Calculated properties

compound & symmetry & functional & result \\
\hline
MgZrCuAg & F-43m & r²SCAN & Zr 4d contribution to N(E_F) in states per eV per Zr atom 0.97; Cu 3d contribution to N(E_F) in states per eV per Cu atom 0.10; Ag 4d contribution to N(E_F) in states per eV per Ag atom 0.055 \\
BaPt4B4 & I4/m & r²SCAN & Ba 5d contribution to N(E_F) in states per eV per Ba atom 0.16; Pt 5d contribution to N(E_F) in states per eV per Pt atom 0.15; B 2p contribution to N(E_F) in states per eV per B atom 0.15 \\
Y3Pd5Al & Imma & r²SCAN & Y 4d contribution to N(E_F) in states per eV per Y atom 0.77; Pd 4d contribution to N(E_F) in states per eV per Pd atom 0.15; Al 3p contribution to N(E_F) in states per eV per Al atom 0.59 \\
YNi2GaSi & P4/nmm & r²SCAN & Y 4d contribution to N(E_F) in states per eV per Y atom 0.71; Ni 3d contribution to N(E_F) in states per eV per Ni atom 0.60; Ga 4s contribution to N(E_F) in states per eV per Ga atom 0.029; Ga 4p contribution to N(E_F) in states per eV per Ga atom 0.42; Si 3p contribution to N(E_F) in states per eV per Si atom 0.42 \\
Hf2PdPt3 & P4mm & r²SCAN & Hf 5d contribution to N(E_F) in states per eV per Hf atom 0.83; Pd 4d contribution to N(E_F) in states per eV per Pd atom 0.15; Pt 5d contribution to N(E_F) in states per eV per Pt atom 0.20 \\
Sn6P2TeSe3 & C2/m & r2SCAN+rVV10 & Sn 5s contribution to N(E_F) in states per eV per Sn atom 0.19; Sn 5p contribution to N(E_F) in states per eV per Sn atom 0.18; P 3p contribution to N(E_F) in states per eV per P atom 0.36; Te 5s contribution to N(E_F) in states per eV per Te atom 0.021; Te 5p contribution to N(E_F) in states per eV per Te atom 0.31; Se 4p contribution to N(E_F) in states per eV per Se atom 0.34 \\
FePd3Cu2 & P4/mmm & r²SCAN & Fe 3d contribution to N(E_F) in states per eV per Fe atom 0.98; Pd 4d contribution to N(E_F) in states per eV per Pd atom 0.21; Cu 3d contribution to N(E_F) in states per eV per Cu atom 0.11 \\
LaAuZn3 & I4mm & r²SCAN & La 5d contribution to N(E_F) in states per eV per La atom 1.50; La 4f contribution to N(E_F) in states per eV per La atom 0.15; Au 5d contribution to N(E_F) in states per eV per Au atom 0.095; Zn 3d contribution to N(E_F) in states per eV per Zn atom 0.010 \\
Ca3Pd4P4 & Immm & r²SCAN & Ca 3d contribution to N(E_F) in states per eV per Ca atom 0.25; Pd 4d contribution to N(E_F) in states per eV per Pd atom 0.42; P 3p contribution to N(E_F) in states per eV per P atom 0.51 \\
La3OS2 & P-3m1 & r²SCAN & La 5d contribution to N(E_F) in states per eV per La atom 0.68; La 4f contribution to N(E_F) in states per eV per La atom 0.18; O 2p contribution to N(E_F) in states per eV per O atom 0.049; S 3p contribution to N(E_F) in states per eV per S atom 0.061 \\
skutterudite LaRu4P12 & - & r²SCAN & La 5d contribution to N(E_F) in states per eV per La atom 0.079; La 4f contribution to N(E_F) in states per eV per La atom 0.20; Ru 4d contribution to N(E_F) in states per eV per Ru atom 0.21; P 3p contribution to N(E_F) in states per eV per P atom 0.25 \\
LaCu4Ag & F-43m & r²SCAN & La 5d contribution to N(E_F) in states per eV per La atom 0.77; La 4f contribution to N(E_F) in states per eV per La atom 0.083; Cu 3d contribution to N(E_F) in states per eV per Cu atom 0.12; Ag 4d contribution to N(E_F) in states per eV per Ag atom 0.025 \\